* reaction MoOCl4* + Al* → MoOCl3* + AlCl* on the Mo(110) surface: RPBE//rev-vdW-DF2 (remark: this method puts whole depositions too far uphill) ΔrE for separately adsorbed species -0.96 eV
* reaction AlH(Me-amd)* → Al(Me-amd)* + H* on Al/Co-terminated CoAl(110), Me-amd: N,N'-dimethylacetamidinate: RPBE//rev-vdW-DF2 (remark: this method puts whole depositions too far uphill) ΔrE for separately adsorbed species -0.07 eV
* the reaction Ti(C6H6)(NH2)* → Ti(NH2)* + C6H6* on N/Ti-terminated TiN(100): optB88-vdW//rev-vdW-DF2 (remark: this method puts whole depositions too far uphill) ΔrE for separately adsorbed species 1.59 eV
* clean Ru(0001), reaction BuCHCH2 → C6H11* + H* (by C-H scission; BuCHCH2 = 1-hexene), 1.01 nm² cell: RPBE//r²SCAN+rVV10 (remark: not checked against measurements) reaction energy with the products still adsorbed, referenced to the separated reactants -0.35 eV
* the reaction C2H5* + O* → C2H4* + OH* on Ir(211): r²SCAN+rVV10//rev-vdW-DF2 (remark: not checked against measurements) ΔrE for separately adsorbed species -0.45 eV
* amorphous SiO2 with 4.1 OH/nm², reaction PhCOOH → C7H5O2* + H* (by O-H scission, opening one of the surface's Si-O bonds; PhCOOH = benzoic acid), 1.45 nm² cell: optB88-vdW//r²SCAN+rVV10 (remark: not checked against measurements; one patch of a glass that a learned potential made; the slab has a lower form) reaction energy with the products still adsorbed, referenced to the separated reactants -0.74 eV
* CHCHCHC* → CCHCHC* + H* on W(110): RPBE//rev-vdW-DF2 (remark: not checked against measurements) ΔrE for separately adsorbed species -0.38 eV
* non-crystalline AlN, reaction Al-N + HF → Al-F + H-N of one molecule with one Al-N bond, lowest found in a search over such bonds: PBE0-D3(BJ) on r²SCAN+rVV10 geometries (remark: the same calculation in r2SCAN+rVV10 missed its lab check on reaction energies; a learned potential made the glass; the search is unsure in glasses with a metal; the attacked bond doesn't fully break) reaction energy relative to the gas-phase molecule and the pristine glass (negative = exothermic) -2.69 eV
* reaction NH2* + O* → NH* + OH* on the Co(0001) surface: optB88-vdW//rev-vdW-DF2 (remark: not checked against measurements) ΔrE for separately adsorbed species -0.13 eV
* Mo(CO)4* dissociation to Mo(CO)3* + CO* on Si-terminated MoSi2(112) (tetragonal phase): optB88-vdW//rev-vdW-DF2 (remark: this method puts whole depositions too far uphill) ΔrE for separately adsorbed species -0.29 eV